{"formula": "pre-reactive complex of the abstraction HfCl4 + GeH3 → HfCl3 + GeH3Cl in the gas phase", "case": "calculated as a doublet", "xc": "PW6B95-D3(BJ)//ωB97X-D3(BJ)", "remark": "not checked against measurements; strong spin-orbit coupling is left out", "ΔH(298 K) relative to separated reactants [kJ mol⁻¹]": -24.7}
{"formula": "hydrogen-terminated silicon (100)-(2×1) with one hydrogen atom at each end of every dimer", "case": "band of the skeletal bend at CH bonded to two C and Hf (mixed with the antisymmetric Hf-C stretch of CH bonded to two C and Hf; skeletal bend at C bonded to three C and Hf; the 3rd highest in wavenumber of 3 such; one mode per cell) at the reacting site after the step Si-H* + Hf(MeCp)2Me(OMe) → Si-Hf(MeCp)2(OMe)* + CH4, supercell cross-section 1.2 nm²", "xc": "r2SCAN+rVV10", "remark": "the product may have lower forms", "band composition (share of the assigned motion) [%]": 33}